First-principles data

tetragonal NiIn$_{3}$ (#136), (100)-oriented surface, 6.8 Å film | GGA-PBEsol | work function φ: 4.17 eV
rhombohedral Mg$_{2}$InN (#166), (11-20)-oriented surface, 4.8 Å film | HSE | work function φ: 4.09 eV
Cu$_{2}$Al, slab model of the (001) surface, about 11 Å thick, with Sn for the outermost Al | WC | work function φ: 4.44 eV
orthorhombic TaV$_{2}$Si$_{6}$ (#21), (001)-oriented surface, 19.2 Å film | LDA | work function φ: 4.52 eV